DFT results

With HSE06-D3(BJ)//r2SCAN+rVV10, we obtain for the etch step (*Ge)2(*GeH)Ge• + C2F6(g) → (*Ge)2(*GeH)GeF + CF3(CF2)(g) (the dangling bond taking F from C2F6) on (100) germanium with a 2×1 dimer reconstruction and every dimer atom singly H-terminated (1.28 nm² supercell) (remark: not checked against measurements) an energy change on adsorption of the intact reactant (negative if bound) of -0.21 eV, a ΔE (separated reactants → separated products) of 0.56 eV, an E(adsorbed products) − E(separated reactants) of 0.33 eV and a desorption energy of the gas-phase product of 0.23 eV.

With r2SCAN on HSE06 geometries, we obtain for a Hg<sub>Al</sub> center in α-Al<sub>2</sub>O<sub>3</sub> (charge +1, spin 1, about C3 symmetry, nucleus: Al with 6 O at 1.84 to 1.98 Å, 3.27 Å from the atom with the most spin, mean of 3 alike) (remark: the isotropic part lacks core polarization) an isotropic component of the aluminum-27 hyperfine interaction of -3.41 MHz and a ²⁷Al dipolar hyperfine coupling b (A<sub>∥</sub> = a<sub>iso</sub> + 2b) of 0.32 MHz.

Calculations on interstitial Co in wurtzite AlN [P63mc] (charge -1, no free-carrier scattering, 1e20 defects/cm³, averaged over directions) with HSE06 (partly with r2SCAN force constants) + T-matrix and Boltzmann transport (remark: the same calculation in r2SCAN missed its lab check on dopants that give free carriers; the defect's scattering is probably a little low; from a small supercell, whose images affect the defect strongly) yield a relative lowering of the 300 K lattice thermal conductivity of 59 % and a 300 K thermal resistivity rise due to defects of 4.3 m K/kW.

With r2SCAN+rVV10, we obtain for the initially bare rutile GeO<sub>2</sub>(110) surface at HBr coverage of 0.9 nm⁻² (surface unit cell of 1.07 nm²) (remark: from a provisional projection; sensitive to the slab's thickness) a ⟨ICOHP⟩ of intact O–Ge back bonds, before modification, surface O sites taking up 1 added H of -7.64 eV and a back-bond strength as mean ICOHP after modification, intact O–Ge bonds of surface O bonded to 1 added H of -5.22 eV.

Calculations on one impact of a neutral 25 eV Xe atom on Cu(111) without adsorbates (normally incident, aimed 0.71 Å from one top-layer Cu atom and 1.90 Å from another, substrate temperature 0 K, depths relative to the highest substrate atom, negative above it) with r2SCAN molecular dynamics (remark: one trajectory, not a mean) yield an increase in potential energy at t = 60 fs of 7.94 eV, an increase in potential energy at t = 100.9 fs of 14.54 eV, an increase in potential energy at t = 230.2 fs of 11.01 eV, an increase in potential energy at t = 334.4 fs of 5.21 eV, an increase in potential energy at t = 391.3 fs of 5.61 eV and an increase in potential energy at t = 478.9 fs of 5.44 eV.

With HSE, we obtain for the B<sub>Si</sub>-H<sub>i</sub> associate in hafnon (HfSiO<sub>4</sub>) (charge +1, spin 1/2, about C1 symmetry, nucleus: B with 4 O at 1.41 to 1.58 Å, part of the defect, 1.55 Å from the atom with the most spin) a ¹¹B quadrupolar coupling constant C<sub>Q</sub> of -1.42 MHz, a nuclear quadrupole coupling asymmetry η of 0.82, a net unpaired spin inside the atomic Voronoi polyhedron of -0.014 electrons, a s contribution to the site's PAW-sphere spin magnetisation of -0.004 electrons and a N<sub>p</sub>↑ − N<sub>p</sub>↓ in the atom's PAW sphere of -0.014 electrons.

With r2SCAN+rVV10, we obtain for Y,Ta co-doped antipolar orthorhombic Pbca HfO<sub>2</sub> with 6.25% Y and 6.25% Ta on the cation sites (in-plane lattice fixed to the polar phase's (001) plane at 0% biaxial strain, most stable orientation of this phase, one Hf<sub>28</sub>Y<sub>2</sub>Ta<sub>2</sub>O<sub>64</sub> special quasirandom structure) an effective coordination of O atoms of 3.4 and a d<sub>mean</sub>(O), bond length of 2.130 Å.

With ωB97M-V/SMD//B3LYP-D4, we obtain for the Si-N bond-breaking reaction in wet etching of silicon nitride (modeled as a Si(NH<sub>2</sub>)<sub>2</sub>(OH)-N(SiH<sub>3</sub>)<sub>2</sub> cluster) by aqueous HF<sub>2</sub>⁻ with NH<sub>4</sub>⁺ (1 M pre-complexed etchant, +3 explicit H2O, associative route) (remark: this method missed its lab check; the change with temperature is unreliable; probably overstates the barrier, as another protonated group would leave first; another path, with a much lower barrier, may be taken instead; ωB97M-V's Si-N barriers are far below those from measured etch rates) a Gibbs energy of activation at 80 °C taken as the largest increase from the reactants or any preceding minimum of 82.7 kJ/mol and a decadic logarithm of the Eyring–Polanyi rate per bond in s⁻¹ at 80 °C with the pre-formed etchant complex at 1 mol dm⁻³ of 0.6.